DFT results

compound  system  functional  remark  result
formation of Rh(CO)2* and CH3NC(CH3)NCH2* from Rh(CH3NC(CH3)NCH2)(CO)2* on RhAl(110) terminated by both Al and Rh atoms  -  rev-vdW-DF2  -  Rh-N bond length in the transition state (breaking bond) 2.48 Å; modulus of the imaginary harmonic frequency of the transition structure on a rigid slab 65 cm-1; q_Bader(ads) at the TS -1.94 e; ZPE correction to the forward barrier -0.02 eV
reaction Rh(Me-amd)* + O* → Rh* + CH3NC(CH3)(O)NCH3* on Rh(111)  Me-amd: N,N'-dimethylacetamidinate  rev-vdW-DF2  the saddle is only one stage's, and another may be higher; the barrier may be too low, as DFT didn't follow the whole path; DFT didn't follow the whole path  Rh-N bond length in the transition state (breaking bond) 2.63 Å; transition-state C–O distance for the bond being formed 1.39 Å; modulus of the imaginary harmonic frequency of the transition structure on a rigid slab 104 cm-1; q_Bader(ads) at the TS -0.45 e; ZPE correction to the forward barrier -0.03 eV